Computed values

When the •C≡Si3 defect near the Al₂O₃/4H-SiC(0001) interface (1.0 Å into the 4H-SiC from interface 2, the C face, (000-1), of 4H-SiC against Al2O3, total charge 0, reaction: among the atoms of C• + H2, a step that breaks C-H and Al-H and forms C-H, Al-H and Al-H) is calculated with LC-ωPBE (remark: one path at one site in one model; the dangling bond's spin starts on another atom; an end point may not be fully relaxed; the path dips below its start; the same calculation in HSE06 missed its lab check), the reaction energy is -0.51 eV. When polar orthorhombic (Pca21) HfO2 with Y on 6.25% of the cation sites and compensating vacancies on 1.56% of the O sites ((111) film at +2% biaxial strain, one quasi-random Hf30Y2O63 cell, single domain, axis 1 the long one and 3 along the polarization as counted from fluorite) is calculated with r²SCAN+rVV10 (remark: not checked against measurements), the stiffness tensor element c11 is 306 GPa, the stiffness tensor element c22 is 378 GPa, the stiffness tensor element c33 is 377 GPa, the stiffness tensor element c23 is 113 GPa, the stiffness tensor element c13 is 81 GPa and the stiffness tensor element c12 is 110 GPa.